With r2SCAN meta-GGA, we obtain for RbZnAs (space group P63/mmc) (temperature: 300, doping: 20) an n-type Fermi surface complexity factor N$_v$*K* at 10²⁰ cm⁻³ and 300 K of 1.8, an n-type power factor anisotropy at 300 K (best-axis peak over worst-axis value at the same doping) of 3.6, a complexity factor (p-type, 10²⁰ carriers/cm³, 300 K) of 1.9 and a best-to-worst-axis S²σ ratio at 300 K, at the hole concentration that maximizes the best-axis S²σ of 49.8.
Calculations on the sodium copper selenide NaCuSe (space group No. 129) (temperature: 300, doping: 20) with r2SCAN meta-GGA yield an n-type Fermi surface complexity factor N$_v$*K* at 10²⁰ cm⁻³ and 300 K of 0.7, an n-type power factor anisotropy at 300 K (best-axis peak over worst-axis value at the same doping) of 1.2, a complexity factor (p-type, 10²⁰ carriers/cm³, 300 K) of 3.1 and a best-to-worst-axis S²σ ratio at 300 K, at the hole concentration that maximizes the best-axis S²σ of 19.1.